First-principles data

r²SCAN gives the Hf$_{\mathrm{Y}}$–N$_{\mathrm{O}}$ pair in cubic Y$_{2}$O$_{3}$ (space group No. 206) (charge 0, C1 symmetry, atom: the defect's N, with 1 Hf, 3 Y and 2 O as neighbours) a single-atom (Einstein) wavenumber (stiffest axis, with all other atoms held) of 651 cm-1, a single-atom (Einstein) wavenumber (middle axis, with all other atoms held) of 487 cm-1 and a single-atom (Einstein) wavenumber (softest axis, with all other atoms held) of 442 cm-1.

HSE06 at r²SCAN's lattice predicts that the F$_{\mathrm{C}}$–Sc$_{\mathrm{Si}}$ pair in 4H-SiC (space group No. 186) (4H polytype, charge +2, C1 symmetry, atom: the defect's F, with 2 Si and 1 Sc as neighbours) has a single-atom (Einstein) wavenumber (stiffest axis, with all other atoms held) of 417 cm-1.